Simulation summary

Calculations on C8H2F4O4 (C2/m) (at 4.5 GPa) with rVV10 yield a volume of 9.8 Å³ per atom.

With r²SCAN+D3(BJ), we obtain for Sr2AgAuBi2 (P-4m2) (+2% uniaxial strain along [100]) a density of states within about 0.2 eV of the Fermi level of 0.058 states/eV per atom, an energy relative to the unstrained cell of 1.784 meV/atom and a uniaxial stress, positive in tension of 0.963 GPa.

With DFT (r2SCAN), we obtain for Mn4ScLuC4 (F222) a volume of 10.8 Å³ per atom.

Calculations on C2H6Te2 (P2_12_12_1) with TASK yield a calculated band gap of 3.04 eV.

Calculations on WCo2Al3 (P4/mmm) with SevenNet-0 (machine-learned potential) (remark: doubtful: it relaxed to a cell whose proportions differ from the given one's by over 8%) yield a volume of 13.0 Å³ per atom.

Calculations on MoP2 (Cmc2_1) (at 12 GPa) with r²SCAN+rVV10 yield a volume of 13.8 Å³ per atom.

With SOGGA11, we obtain for WMoSb3 (Cm) (at 2 GPa) a density of states within about 0.2 eV of the Fermi level of 0.436 states/eV per atom.

With r²SCAN+D3(BJ), we obtain for C4H12CdI2N4S4 (Fdd2) (remark: doubtful) a hole mass (harmonic mean over directions) of 4.031 m_e.

Calculations on Sn2CuNi8Pd (P3m1) with MACE-MPA-0 (machine-learned potential) yield an energy of formation of -0.01 eV per atom.

With EV93, we obtain for NiUSr2O6 (Fm-3m) a net moment of 0.20 μB per atom.

With MS1, we obtain for GaHf4S8 (F-43m) an energy of formation of -1.42 eV per atom.

Calculations on Hg3Cs3P2 (R-3m) with DFT (r2SCAN) yield a density of 6.625 g/cm³, a mean distance to the nearest neighbour of 3.008 Å, a lattice constant a of 6.433 Å, a lattice constant c of 22.29 Å and a mean distance from the Hg site to its 2 nearest neighbours of 2.575 Å.

Calculations on MgHg2STe2 (I-4m2) with optPBE-vdW yield an elastic constant C44 of 13.06 GPa, a Poisson's ratio (Hill average) of 0.369, a longitudinal speed of sound in a polycrystal of 2.940 km/s, a transverse speed of sound in a polycrystal of 1.339 km/s and an elastic Debye temperature of 140.2 K.

Calculations on FeTiO3 (R-3c) with SOGGA (remark: not the ground state) yield a net moment of 0.80 μB per atom.

Calculations on simple cubic BiBaO3 (at 16 GPa) with DFT-LDA yield a reflectance at 589 nm of 0.930 %, a refractive index at 589 nm of 1.196, an extinction coefficient at 589 nm of 0.081, a refractive index at 193 nm of 2.347 and an extinction coefficient at 193 nm of 0.977.

Calculations on Zn2BaSi (Pmmn) with DFT (r2SCAN) yield a bulk modulus of 51 GPa.

With r²SCAN+SOC, we obtain for CoCuSe2 (P-4m2) (on the lattice of MnCoSe2) a net moment of 0.73 μB per atom.

With PET-OMat-S (machine-learned potential), we obtain for CuMn2Cr (Fm-3m) a volume of 12.3 Å³ per atom.

Calculations on Mg2Cd5Te7 (R3m) (-0.8% uniaxial strain along [0001]) with DFT (PBEsol) yield a hole mass (harmonic mean over directions) of 0.218 m_e, an energy relative to the unstrained cell of 0.336 meV/atom and a uniaxial stress, positive in tension of -0.378 GPa.

Calculations on C12H12N2Te2 (P-1) with DFT (r2SCAN) yield a hole mass (harmonic mean over directions) of 1.295 m_e.

Calculations on PdCo2IrSi4 (Pmmm) with DFT (r2SCAN) yield a density of 9.071 g/cm³, a mean distance to the nearest neighbour of 2.503 Å, a lattice constant a of 3.280 Å, a lattice constant b of 3.836 Å, a lattice constant c of 7.693 Å and a mean distance from the Pd site to its 14 nearest neighbours of 2.705 Å.

Calculations on Al2NiRu (P4/mmm) with DFT (PBEsol) (remark: without LO-TO splitting) yield a top optical phonon of 386 cm⁻¹.

With DFT (r2SCAN), we obtain for 2H-CuYO2 (-4.5% biaxial strain in the (0001) plane) an onset of strong absorption (10 per μm) of 3.149 eV, a reflectance at 589 nm of 16.16 %, a refractive index at 589 nm of 2.345, an extinction coefficient at 589 nm of 0.000 and a refractive index at 193 nm of 2.175.

Calculations on BeAl2SiN4 (I-42m) with DFT (PBEsol) yield an elastic constant C33 of 337.1 GPa, an elastic constant C44 of 195.0 GPa, a Poisson's ratio (Hill average) of 0.233, a longitudinal speed of sound in a polycrystal of 11.03 km/s, a transverse speed of sound in a polycrystal of 6.505 km/s and an elastic Debye temperature of 1016 K.